Simulation summary

SiO2/Si3N4 interface model 2, N atom (bonded to 3 Si at 1.68 to 1.82 Å; 2.8 Å from the defect's centre; 6.6 Å into the amorphous Si3N4 from the interface) at an N dangling bond (backed by two Si) (charge -1; 5.1 Å into the amorphous Si3N4 from the interface) in a stack; HSE (remark: one small model of the interface); nitrogen partial atomic charge (IAO scheme, ground state) -1.14 e
nitrogen-containing SiO2 on the (001) surface of silicon, N atom (bonded to 3 Si at 1.75 to 1.78 Å; 3.4 Å from the defect's centre; 2.1 Å into the amorphous SiO2 from the interface) at a Si dangling bond (backed by three Si, a centre of the Pb family) (charge 0; spin moment 1 μB; 1.0 Å into the Si from the interface) in a stack; HSE (remark: one small model of the interface); nitrogen partial atomic charge (IAO scheme, ground state) -1.10 e
Si3N4/GaN structure with polar interfaces, N atom (bonded to 2 Si at 1.69 Å with an angle of 133°; 1.6 Å into the amorphous Si3N4 from the interface at the N face (000-1) of GaN) in a stack; HSE (remark: one small model of the interface); nitrogen partial atomic charge (IAO scheme, ground state) -1.19 e
Al2O3 on Al0.25Ga0.75N(0001), N atom (bonded to 1 H at 1.02 Å and 3 Al at 1.92 to 1.93 Å; 1.1 Å into the Al0.25Ga0.75N from the interface at the N face (000-1) of Al0.25Ga0.75N) in a stack; HSE (remark: one small model of the interface; the glass has partly ordered); nitrogen partial atomic charge (IAO scheme, ground state) -0.98 e
Si(001)–Si3N4 interface, N atom (bonded to 3 Si at 1.71 to 1.84 Å; 2.4 Å from the defect's centre; 3.0 Å into the amorphous Si3N4 from the interface) at interstitial H (charge -1; 1.1 Å into the amorphous Si3N4 from the interface) in a stack; HSE (remark: one small model of the interface); nitrogen partial atomic charge (IAO scheme, ground state) -1.13 e
SiO2 on the polar faces of GaN, N atom (bonded to 1 H at 1.01 Å and 3 Ga at 1.96 to 1.97 Å; bonded to the added H; 3.7 Å into the GaN from the interface at the Ga face (0001) of GaN) at interstitial H (charge +1; 4.7 Å into the GaN from the interface at the Ga face (0001) of GaN) in a stack; HSE (remark: one small model of the interface); nitrogen partial atomic charge (IAO scheme, ground state) -0.80 e
Si(001)–Si4O5N2 interface, N atom (bonded to 1 H at 1.03 Å and 3 Si at 1.80 to 1.83 Å; bonded to the added H; 1.9 Å into the amorphous Si4O5N2 from the interface) at interstitial H (charge +1; 1.7 Å into the amorphous Si4O5N2 from the interface) in a stack; HSE (remark: one small model of the interface); nitrogen partial atomic charge (IAO scheme, ground state) -0.96 e
nitrogen-containing GeO2 on the (001) surface of germanium, N atom (bonded to 1 H at 1.01 Å and 2 Ge at 1.79 to 1.80 Å; 2.4 Å into the amorphous GeO2 from the interface) in a stack; HSE (remark: one small model of the interface); nitrogen partial atomic charge (IAO scheme, ground state) -0.98 e